SrScZrN3 (space group P63mc) was studied in r2SCAN, where its volume equals 13.5 Å³ per atom.